Computed values

When MnAuNiIn (F-43m) is calculated with GGA-PBEsol, the lattice parameter along the a axis is 6.264 Å, the ρ_calc is 11.50 g/cm3 and the average nearest-neighbor distance is 2.712 Å. When cubic perovskite PbZrO3 is calculated with GGA-PBE, the lattice parameter along the a axis is 4.177 Å, the ρ_calc is 7.892 g/cm3, the average nearest-neighbor distance is 2.262 Å and the minimum nearest-neighbour distance for Pb is 2.954 Å. Experiment gives it a = 4.16 Å (cubic perovskite, paraelectric, 523 K) and a density of 7.9826 g/cm³ (cubic perovskite, 520 K, X-ray density from lattice constant).